Computed values

## rhombohedral Pt$_2$NiGe$_4$ in #166, neutral Pt vacancy, 28 atoms per supercell
r2SCAN+rVV10 results
density of states within about 0.4 eV of the Fermi energy: 0.360 states/eV per atom

## orthorhombic Mo$_5$B$_3$ in #69
hybrid DFT (HSE06) results
density of states within about 0.4 eV of the Fermi energy: 0.413 states/eV per atom

## tetragonal Ca$_2$Cu$_4$Si$_3$P in #99
DFT (r2SCAN) results
density of states within about 0.4 eV of the Fermi energy: 0.248 states/eV per atom

## C15 NbCr$_2$, Pb at the Nb position, 1 in every 8 substituted
GAM results
density of states within about 0.4 eV of the Fermi energy: 1.026 states/eV per atom

## monoclinic Ag$_4$Cu$_4$PO$_5$ in #5, well-separated dopants
DFT (PBEsol) results
density of states within about 0.4 eV of the Fermi energy: 0.295 states/eV per atom

## tetragonal SrGa$_6$ in #123, Hg at the Ga position (3-fold site), 1 in every 24 substituted
MS-B86bl results
density of states within about 0.4 eV of the Fermi energy: 0.299 states/eV per atom

## trigonal Ru$_2$CoAl$_3$ in #164, Ag at the Ru position, 1 in every 12 substituted
DFT (r2SCAN) results
density of states within about 0.4 eV of the Fermi energy: 0.526 states/eV per atom

## trigonal URuGa in #157
DFT (PBEsol) results
density of states within about 0.4 eV of the Fermi energy: 1.726 states/eV per atom
spin polarisation of the electronic states near the Fermi level: 41.01 %
maximum local spin moment: 1.282 Bohr magnetons

## Si2GeSn in P-3m1, neutral Si vacancy (next to 1 Ge and 3 Sn), 32-atom cell
DFT (PBEsol) results
density of states within about 0.4 eV of the Fermi energy: 0.188 states/eV per atom

## rhombohedral SrSn$_3$ in #166, Zr at the Sr position (site 1 of 2), 1 in every 8 substituted
DFT (r2SCAN) results
remark: doubtful: the cells may differ in a second way, such as a distortion that only some of them made, so their differences needn't come from the stated change
density of states within about 0.4 eV of the Fermi energy: 0.449 states/eV per atom

## tetragonal Ba$_4$Sr$_8$Mg$_3$In in #107
DFT-LDA results
density of states within about 0.4 eV of the Fermi energy: 1.030 states/eV per atom

## 2H-NbS2 in P63/mmc, La substituting for Nb, 1 in 8
MS-B86bl results
density of states within about 0.4 eV of the Fermi energy: 0.573 states/eV per atom

## hexagonal SrIn$_5$ in #191, neutral O interstitial, 36 atoms per supercell
r2SCAN+rVV10 results
remark: doubtful
density of states within about 0.4 eV of the Fermi energy: 0.454 states/eV per atom

## Nb3W4 in R-3m, neutral Nb-on-W antisite (next to 4 Nb and 4 W), 28-atom cell
DFT (PBEsol) results
density of states within about 0.4 eV of the Fermi energy: 0.602 states/eV per atom

## cubic Y$_6$In$_2$NO in #225, neutral Y vacancy, 40 atoms per supercell
hybrid DFT (HSE06) results
density of states within about 0.4 eV of the Fermi energy: 0.425 states/eV per atom

## monoclinic Rh$_8$Pt$_3$ in #12, Fe at the Rh position (site 1 of 4), 1 in every 24 substituted
HSE12s results
density of states within about 0.4 eV of the Fermi energy: 0.459 states/eV per atom
spin polarisation of the electronic states near the Fermi level: -58.78 %
total magnetic moment per cell: 42 Bohr magnetons
maximum local spin moment: 3.797 Bohr magnetons